near-interface In_Hf in an a-HfO2/a-In3GaZn2O8 stack, interface 2, depth 2.1 Å into a-HfO2, 7 oxygen neighbors by HISS (remark: one site in one model; shallow levels aren't counted) -> lowest-formation-energy charge state with the Fermi level at the valence band edge of amorphous In3GaZn2O8 1 e, most stable charge state when EF lies at the CBM of a-In3GaZn2O8 -1 e
CdTe, strontium atom occupying a cadmium lattice site, μi = μi(pure element) for every species by DFT-HSE06 (remark: not checked against measurements) -> formation energy with the Fermi level at midgap -1.54 eV, ground-state defect charge for EF − EV = Eg/2 0.00 e, formation energy at the VBM for charge state 0 -1.54 eV
single WSe2 sheet, one impact of a neutral 25 eV H atom, normal incidence, impact parameter 0.51 Å to a topmost Se and 1.48 Å to W at 1.7 Å below the top, T = 0 K, at maximum force on the projectile by PBEsol on r2SCAN geometries (remark: not checked against measurements; the pseudopotentials make the closest collision's repulsion too low; one trajectory, not a mean) -> potential energy change ΔE_pot from the resting slab and far-off projectile 23.52 eV
single adatom of Hf at a step of type A (square microfacet) on Cu(111) by r2SCAN+rVV10 (remark: the adatom is metastable, as it's lower once it enters or rearranges the surface) -> minimum Cu distance at the step's foot 2.52 Å, qB at the foot of the step 1.28 e, magnitude of the Hirshfeld spin moment at the step's foot 0.00 μ_B
oxidation of the Ga–As bond in the GaAs cluster model Ga(OH)2(H2O)-AsH2 by H2O2 in aqueous solution, 1 extra explicit H2O, etchant concentration 1 mol/L, multi-step oxidative route by ωB97M-V/SMD//B3LYP-D4 (remark: this method missed its lab check; includes the metal's uptake of water; the metal may hold too few waters) -> Gibbs energy of the first transition state relative to the separated reactants (Ga-O forms and Ga-O breaks, 25 °C) 39.8 kJ/mol, free-energy difference at 25 °C (first intermediate, with the bond intact and a non-water entering group attached to the metal, minus separated reactants) 27.0 kJ mol⁻¹, TS2 free energy vs. free reactants (3 H transfers, 25 °C) 87.9 kJ mol⁻¹, ΔG of the second intermediate vs. separated reactants (bond intact, new ligand other than H2O on the metal, 25 °C) 38.5 kJ mol⁻¹
amorphous multicomponent oxide with In, Ga and Zn cations in a mole ratio of 1:2:1, O atom (bonded to 3 In and 1 Ga; to 2 In and 1 Ga without the defect; 2.67 Å from the defect) at an O vacancy with one H 3.9 Å away (charge -1; as H on metal; the missing O was bonded to 1 In and 2 Ga; the metals nearest to the vacant site are In at 1.4 Å, Ga at 1.7 Å, Zn at 2.2 Å, Ga at 2.8 Å and Zn at 3.6 Å) by DFT-r2SCAN (remark: not checked against measurements; a learned potential made the glass; metals trap two of the electrons, and in HSE06 such forms are almost never as stable as charge +1; without the cell's charged background, about 0.2 eV higher per unit of positive charge; with the core hole its sign may differ) -> initial-state contribution to the O 1s binding energy shift from the average over O atoms in the defect-free film 0.20 eV, initial-state ΔBE(O 1s) vs. the same atom without the defect 0.45 eV
AlMo3 (space group Pm-3n, #223), lithium atom occupying a molybdenum lattice site, Δμi ≤ 0 and vacancy E_f ≥ 0 as the only bounds on the rich limits, no limits from other compounds by RPBE on r2SCAN geometries (remark: not checked against measurements) -> heat of solution of bulk lithium at the Mo-rich limit 1.69 eV, heat of solution of bulk lithium at the Al-rich limit 1.38 eV
gaseous Si(O)HMe, name: hydrido(methyl)oxosilicon by binary-encounter-Bethe (BEB) theory on G0W0 levels//ωB97X-D3(BJ) (remark: not checked against measurements) -> total electron ionization cross section at 12 eV 0.173 Å², total electron ionization cross section at 15 eV 0.935 Å², total electron ionization cross section at 20 eV 2.80 Å², total electron ionization cross section at 30 eV 5.51 Å², total electron ionization cross section at 50 eV 7.74 Å², total electron ionization cross section at 70 eV 8.23 Å²